[GGA-PBEsol] Cs2BrClF4 (P2/m, No. 10): harmonic mean of the directional hole effective masses = 3.379 m_0, modulus of rigidity (Hill average) = 3.43 GPa, Hill-averaged Young's modulus = 9.36 GPa, max. Γ phonon freq. (computed cell) = 468.0 cm^-1, formation energy referenced to the Pnnm phases of CsClF2 and CsBrF2 = 0.602 meV/atom, isotropic Poisson ratio (VRH) = 0.367
[GGA-PBEsol] ScYNa2SeS3 (Pm, No. 6): harmonic mean of the directional hole effective masses = 0.480 m_0, modulus of rigidity (Hill average) = 32.09 GPa, Hill-averaged Young's modulus = 79.14 GPa, max. Γ phonon freq. (computed cell) = 295.3 cm^-1, formation energy referenced to the P2/m phases of Na2YScSe4 and Na2YScS4 = 1.850 meV/atom, isotropic Poisson ratio (VRH) = 0.233
[mBJ] Ir4As4Se3S (R3): harmonic mean of the directional hole effective masses = 0.517 m_0
[GGA-PBEsol] HgPb4S3Se2 (R3m, No. 160): harmonic mean of the directional hole effective masses = 0.346 m_0